Computed values

AgCu₂ (110) surface (space group I4/mmm, tetragonal), 3.8-Å-thick slab | DFT-PBEsol | surface energy: 1.44 J/m²
NiPtBi₂ (space group P-3m1, trigonal) | DFT-r2SCAN | volume: 21.2 Å³ per atom
Sr₂Ag₃In₆ (space group P31m, trigonal) | DFT-r2SCAN | density of states within about 0.4 eV of the Fermi level: 0.396 states/eV per atom
Fe5Co2Pd2Ni (space group P4/mmm), Cr substituting for Fe (next to 4 Co, 4 Fe and 4 Pd), 4% Cr | DFT-r2SCAN | density of states within about 0.4 eV of the Fermi level: 0.633 states/eV per atom | spin polarisation near the Fermi level: -53.00 % | net spin moment of the cell: 101.7 μB | largest spin moment on one atom: 3.243 μB
ordered GaP₀.₆Sb₀.₄ (010) surface (space group Imm2, orthorhombic), 10.1-Å-thick slab | DFT-HSE06 | calculated smallest direct gap: 1.461 eV
In₂Al₂NAs₃ (space group Amm2, orthorhombic), Al_As (q = 0) center (site 1 of 2), 32-atom host supercell | r2SCAN+SOC | density of states within about 0.4 eV of the Fermi level: 0.148 states/eV per atom
Cs₃K₂AuAs₂ (11-20) surface (space group R-3m, rhombohedral), 11.9-Å-thick slab | N12 | calculated smallest direct gap: 0.207 eV
KCN (010) surface (space group Cc, monoclinic), 4.4-Å-thick slab | DFT-PBEsol | electron affinity: 1.12 eV
In₄P₂AsSb (space group I-4, tetragonal), Si_P center (site 1 of 2), 1 in every 10 substituted | OFR2 (remark: doubtful: it includes the strain energy of another functional's geometry) | substitution energy: 1.52 eV
Co₅Ni₄Cu₂Ag (space group Cm, monoclinic) | BEEF-vdW | net moment: 0.86 μB per atom
GaSb (001) surface (space group P4₂/mnm, tetragonal), 6.5-Å-thick slab | vdW-DF-cx (remark: doubtful: it includes the strain energy of another functional's geometry) | surface energy: 0.54 J/m²
Cs2SeCl6 (space group Fm-3m), neutral Se interstitial, 36-atom cell | DFT-PBEsol (remark: doubtful) | net spin moment of the cell: 0.250 μB | largest spin moment on one atom: 0.042 μB
β-GaN, Cr_Ga center, 12.5% Cr doping | PBEsol+DMFT | largest lasting moment of a d shell in the paramagnet: 2.844 μB | largest instantaneous moment of a d shell: 3.053 μB
RbCl₂F (010) surface (space group Cm, monoclinic), 11.5-Å-thick slab | DFT-HSE06 | ionization potential: 7.16 eV
Y₃Sc₂SiTe₅ (space group C2/m, monoclinic) | BEEF-vdW (remark: doubtful: it includes the strain energy of another functional's geometry) | energy of formation: -1.21 eV per atom
Ga₅BN₆ (space group P-62m, hexagonal) | PET-OMat-S (machine-learned potential) (remark: doubtful: it includes the strain energy of another functional's geometry) | energy of formation: -0.24 eV per atom